| Compound | Symmetry | System | Method | Remark | Substitution energy E_sub [eV] |
|---|---|---|---|---|---|
| MnSe4Y2 | I4_1/amd, #141 | Ga atom occupying a Mn lattice site (GaMn), 1/4 substitution | mBEEF | doubtful: it includes the strain energy of another functional's geometry | 1.3 |